First-principles data

| Formula | Symmetry | System | Method | Remark | Result |
|---|---|---|---|---|---|
| CuInSSe | Cc | (010) surface, 4.0 Å film | GGA-PBE | - | electron affinity 4.04 eV |
| Ga3PAs2 | #44 | S_{P}, 1 out of 5 | LDA | doubtful | substitution energy 0.28 eV |
| SrPdZnSi2 | #119 | In_{Zn}, 1 out of 5 | GGA-PBE | - | substitution energy 0.46 eV |
| germanium(111) | - | 10.0 Å slab, dangling bonds saturated with H | GGA-PBE | - | electron affinity 4.19 eV |